First-principles data

* Co2Ni2GeSi (#99), constrained to the Pt2Ni2GeSi lattice: DFT-PBEsol K0 98 GPa
* CrFe5Tl2 (#139): PET-OMat-S (machine-learned potential) K0 92 GPa
* CuAsN2 (#122), constrained to the CuPN2 lattice: vdW-DF2 K0 270 GPa
* ZnYGaSe2Te2 (#5): DFT-PBEsol K0 35 GPa